Computed values

According to PBEsol, monoclinic ordered Ge₀.₂₅Si₀.₇₅O₂ (C2/m, monoclinic) (remark: without LO-TO splitting) has a maximum zone-center phonon frequency (no LO-TO splitting) of 897 1/cm.

According to RS-DDH, orthorhombic O2 Ti1 (Pmmn, orthorhombic) has a calculated minimum vertical band gap of 4.948 eV. In the lab, O2 Ti1 (anatase, I41/amd) shows a smallest direct gap of 3.5 eV.

At the r²SCAN level, Zr3NbAg2 (P4/mmm) shows a DOS within ~0.2 eV of E_F of 1.082 states/eV per atom, an intraband plasma frequency ω_p (isotropic average) of 4.059 eV, a free-carrier plasma energy in the ab plane of 4.435 eV, a ħω_p,c of 3.175 eV, a mean ρ_0 × λ over crystal directions of 10.97 10⁻¹⁶ Ω m² and a (ρλ)_ab of 9.217 10⁻¹⁶ Ω m².

According to PBEsol, Pt2Au (I4/mmm) has a formation enthalpy of 0.05 eV/atom.

At the MACE-MPA-0 (machine-learned potential) level, monoclinic As2 Mo1 (C2/m, monoclinic) (uniaxially strained by +4.5% along [001]) shows an energy relative to the unstrained structure of 24.05 meV/atom and a uniaxial normal stress (compression negative) of 9.899 GPa.

According to r²SCAN, orthorhombic Al1 B1 In1 P3 (Pmn2₁, orthorhombic) has a unit-cell parameter a of 3.717 Å, a cell parameter along the b axis of 11.44 Å, a unit-cell parameter c of 5.282 Å, a density of 3.630 g cm⁻³ and a mean distance to the closest neighbouring atom of 2.184 Å.

According to PBEsol, rhombohedral Cd1 In2 O6 Zn2 (R3m, rhombohedral) ((112̄0) biaxial strain, ε = -1.5%) (remark: without LO-TO splitting) has a maximum zone-center phonon frequency (no LO-TO splitting) of 676 1/cm.

According to SCAN, monoclinic As1 Bi2 Ga1 In2 (Cm, monoclinic) (keeping the In₂GaAsSb₂ lattice) has a DOS within ~0.2 eV of E_F of 0.371 states/eV per atom.

At the PBEsol level, tetragonal Ca1 Cl4 Zn1 (I4₁/a, tetragonal) (remark: doubtful) shows a direction-averaged hole mass m_h (harmonic mean) of 1.528 mₑ.

According to PBEsol, RbKNaTiOF5 (Imm2) has a formation enthalpy of -3.06 eV/atom.

According to r²SCAN, trigonal Hf1 N2 Nb1 (P3̄m1, trigonal) (superlattice period 2 + 2) has a calculated E_g of 0.00 eV.

According to r²SCAN, monoclinic ordered Mg₀.₂₅Cd₀.₅Hg₀.₂₅Te (Pm, monoclinic) (P = 4 GPa) has an average volume per atom of 32.1 Å^3/atom.

At the SevenNet-l3i5 (machine-learned potential) level, Ti5TaAl2C4 (P3m1) shows an average volume per atom of 12.9 Å^3/atom.

At the r²SCAN level, hexagonal Cu1 In1 Sc1 (P6₃/mmc, hexagonal) shows an elastic tensor component C33 of 108.0 GPa, an elastic tensor component C44 of 51.25 GPa, an intraband plasma frequency ω_p (isotropic average) of 5.295 eV, a free-carrier plasma energy in the ab plane of 4.362 eV, a ħω_p,c of 6.785 eV and a mean ρ_0 × λ over crystal directions of 10.68 10⁻¹⁶ Ω m².

At the rev-vdW-DF2 level, InGa5P6 (Pmm2) (remark: doubtful: it includes the strain energy of another functional's geometry) shows a formation enthalpy of -0.36 eV/atom.

According to r²SCAN, tetragonal Li1 Nb1 O3 (P4mm, tetragonal) has a calculated E_g of 2.38 eV. When Li1 Nb1 O3 (R3c) is measured, the optical gap is 3.8 eV (single crystal, approximate, absorption edge at 330 nm).